Simulation summary

zinc silicon nitride (ZnSiN₂) (space group P3m1), (11-20) slab, film 4.6 angstroms in thickness; revPBE+D3(BJ) (remark: doubtful: it includes the strain energy of another functional's geometry); surface energy 1.86 J/m^2
NbZrN₂(11-20) surface (space group P-6m2), film 6.1 angstroms in thickness; GGA-PBEsol; work function Φ 3.82 eV